derived from HSE06 and from a hydrogen-like model (on r²SCAN's band mass) gives a Li-for-Be substitution in Be$_{2}$Si$_{2}$AsP$_{3}$ in No. 5 a depth of the dopant acceptor level from the nearest band edge of 0.06 eV.
derived from HSE06, and from the study of a defect (r²SCAN, against HSE06's band edges) gives Li on Mg's site in Mg2SnGeP4 in I-4 a depth of the dopant acceptor level from the nearest band edge of 0.09 eV.
derived from HSE06, and from the study of a defect (r²SCAN, against HSE06's band edges) predicts that a Li-for-Mg substitution in Mg$_{2}$GeS$_{4}$ in No. 62 has a depth of the dopant acceptor level from the nearest band edge of 0.86 eV.
derived from HSE06 and from a hydrogen-like model (on r²SCAN's band mass) predicts that Li on Be's site in BeTe in F-43m has a depth of the dopant acceptor level from the nearest band edge of 0.13 eV.
derived from HSE06, and from the study of a defect (r²SCAN+rVV10, against HSE06's band edges, with one trapped carrier's self-interaction removed) predicts that K on Ba's site in Ba3Ge2Se7 in P21/c has a depth of the dopant acceptor level from the nearest band edge of 0.50 eV.